Q: What does HSE06 ΔSCF on r2SCAN+rVV10 geometries give for a surface Al atom (bonded to 5 O, and to O of the adsorbate; 1.7 Å below the adsorbate-free surface's top heavy atom) beside intact adsorbed acetic acid on hydroxylated α-Al2O3(1-102), with 4.1 terminal OH and 4.1 bridging OH per nm² (coverage 0.82 per nm²) (remark: a bond of the surface opens)?
A: The core-level Al 2p3/2 binding-energy shift (relative to the substrate's own line) is -0.01 eV.